First-principles data

crystal & case & functional & remark & result \\
\hline
otherwise H-covered Si(001)-2×1 & reaction Si2H6(g) → SiH3* + SiH3* (dissociative adsorption; SiH3 goes to the Si atom and SiH3 to the C atom) at the two atoms of one dimer (bare Si and bare C), 2.36 nm² cell & transition-state theory on ωB97M-V//r²SCAN+rVV10 with a CCSD(T) cluster correction & r2SCAN+rVV10 missed its lab check on barriers & log k (base 10, s⁻¹) referenced to the adsorbed state, T = 800 °C 8.8; log k (base 10, s⁻¹) referenced to the adsorbed state, T = 1000 °C 9.2 \\
amorphous SiO2 surface with an OH density of 4.1 nm⁻² & reaction O-H* + O-Ru(EtCp)* → (O)2Ru* + EtCpH (later ligand exchange; following O-H* + Ru(EtCp)(dmpd) → O-Ru(EtCp)* + Hdmpd; the grafted Ru is bonded to one O and one OH of the surface; dmpd = 2,4-dimethylpentadienyl), surface supercell of 1.45 nm² & transition-state theory on rev-vdW-DF2//r²SCAN+rVV10 & r2SCAN+rVV10 missed its lab check on barriers; a spin crossing wasn't calculated; may be largely strain; one patch of a glass that a learned potential made; the products lie above the transition state & base-10 logarithm of the barrier-crossing rate constant in s⁻¹ at 100 °C 2.7; base-10 logarithm of the barrier-crossing rate constant in s⁻¹ at 200 °C 4.8; base-10 logarithm of the barrier-crossing rate constant in s⁻¹ at 300 °C 6.2; base-10 logarithm of the barrier-crossing rate constant in s⁻¹ at 400 °C 7.2 \\
β-phase Si3N4(0001) with surface group densities of 6.0 nm⁻² (NH2) and 6.0 nm⁻² (NH) & reaction N-H* + Zr(NEtMe)4 → N-Zr(NEtMe)3* + HNEtMe (first ligand exchange), surface supercell of 1.50 nm² & transition-state theory on HSE06-D3(BJ)//r²SCAN+rVV10 & r2SCAN+rVV10 missed its lab check on barriers & log k (base 10, s⁻¹) referenced to the adsorbed state, T = 100 °C 3.4; log k (base 10, s⁻¹) referenced to the adsorbed state, T = 200 °C 5.3; log k (base 10, s⁻¹) referenced to the adsorbed state, T = 300 °C 6.6; log k (base 10, s⁻¹) referenced to the adsorbed state, T = 400 °C 7.5 \\
clean Si(001)-2×1, with its top two layers of Ge & reaction Ge2H6(g) → GeH3* + GeH3* (dissociative adsorption; the two halves go to facing atoms of two dimer rows) at whichever two nearby dimer atoms give the lowest path (bare Ge and bare Ge), 2.36 nm² cell & transition-state theory on r²SCAN+rVV10 & this method missed its lab check on barriers & log k (base 10, s⁻¹) referenced to the adsorbed state, T = 800 °C 9.1; log k (base 10, s⁻¹) referenced to the adsorbed state, T = 1000 °C 9.6 \\
Si(100)-(2×1), with one H on each dimer atom & etch step (*Si)2(*SiH)Si(OH) + H2O(g) + H2O(g) → (*Si)2Si(OH)2 + *SiH2 + H2O(g) (H2O breaking the Si-Si dimer bond, with a second H2O as the proton's relay), 1.18 nm² cell & transition-state theory on ωB97M-V//r²SCAN+rVV10 & r2SCAN+rVV10 missed its lab check on barriers & common logarithm of the elementary-step rate constant in s⁻¹ at 25 °C, referenced to the adsorbed state -9.9; common logarithm of the elementary-step rate constant in s⁻¹ at 250 °C, referenced to the adsorbed state -0.9; common logarithm of the elementary-step rate constant in s⁻¹ at 600 °C, referenced to the adsorbed state 3.8 \\
Mo(110) with 8.0 F per nm² on its terrace & etch step *MoOF2 + *F → MoOF3(g) (the Mo is an adatom, and takes F from the terrace), 1.12 nm² cell & transition-state theory on RPBE//r²SCAN+rVV10 & not checked against measurements; a structure isn't fully relaxed; the products lie above the transition state & log10 of the rate constant in reciprocal seconds for surmounting the barrier from the start of the path, at 25 °C 3.8; log10 of the rate constant in reciprocal seconds for surmounting the barrier from the start of the path, at 250 °C 7.6; log10 of the rate constant in reciprocal seconds for surmounting the barrier from the start of the path, at 600 °C 9.7 \\
hydroxylated monoclinic ZrO2(-111), with 4.5 bridging OH per nm² & reaction O-H* + (O)2Zr(C5H5)(NMe2)* → (O)3Zr(C5H5)* + HNMe2 (later ligand exchange; following O-H* + ZrCp(NMe2)3 → O-Zr(C5H5)(NMe2)2* + HNMe2 and then O-H* + O-Zr(C5H5)(NMe2)2* → (O)2Zr(C5H5)(NMe2)* + HNMe2; the grafted Zr is bonded to three O of the surface), 1.33 nm² cell & transition-state theory on r²SCAN+rVV10 & this method missed its lab check on barriers; the products lie above the transition state & base-10 logarithm of the barrier-crossing rate constant in s⁻¹ at 100 °C -0.6; base-10 logarithm of the barrier-crossing rate constant in s⁻¹ at 200 °C 2.2; base-10 logarithm of the barrier-crossing rate constant in s⁻¹ at 300 °C 4.1; base-10 logarithm of the barrier-crossing rate constant in s⁻¹ at 400 °C 5.4 \\